crystalline Al3Re on amorphous ZrO2 by r2SCAN with HSE06 band edges (remark: a learned potential made the glass; doubtful) → hole Schottky barrier 4.04 eV